DFT results

GLLB-SC gives Zn3SeTe2 in Cmc21, no. 36 an effective mass of electrons of 0.10 m₀.